monoclinic ZrO2 [P21/c], C on O's site, charge -1, spin 1/2, on the O site with 4 Zr at a mean 2.21 Å, about C1 symmetry, nucleus: Zr with 6 O at 2.07 to 2.32 Å and 1 C at 2.19 Å, 2.19 Å from the atom with the most spin by PBEsol on HSE06 geometries (remark: this charge is never the stable one; the isotropic part is numerically unsure by about 3 MHz; the isotropic part lacks core polarization) → a_iso(⁹¹Zr) -30.7 MHz